Simulation summary

ScZrRuIr (F-43m) / DFT-PBEsol / incompressibility: 191 GPa
Sc3SiSe, (100) film, approximately 15 Å thick, indexed in the ordered unit cell, with Y on the outermost Sc sites / DFT-PBEsol / average nearest-neighbour interatomic distance: 2.671 Å / geometric thickness (center to center of the outermost atoms): 13.19 Å / distance from a substituted site to the nearest host atom in the film: 2.678 Å